Task: estimate the r2SCAN with hybrid band edges result for a-La₀.₈Y₀.₂O₁.₂₉N₀.₁₄ on top of GaN (remark: a learned potential made the glass; this method failed a lab check: barrier for electrons).
Answer: ΔEc (barrier for electrons) 1.111 eV

Task: estimate the r2SCAN with HSE06 band edges result for TiIr₃ in contact with ZnTe(001) (remark: this method failed its lab check).
Answer: n-type Schottky barrier 1.39 eV and p-type Schottky barrier 0.57 eV

Q: What does r2SCAN+rVV10 with HSE06 band edges give for C2/m NbAs2(20-1) on R3m InGaZnO4(11-20) (remark: this method failed a lab check: a barrier's change between two metals on one substrate)?
A: The n-type Schottky barrier is 0.18 eV and the p-type Schottky barrier is 2.81 eV.

Q: What does r2SCAN with HSE06 band edges give for LaNi₃ in contact with 4H-SiC(0001̄) (remark: this method failed its lab check)?
A: The n-type Schottky barrier is 1.60 eV and the p-type Schottky barrier is 1.53 eV.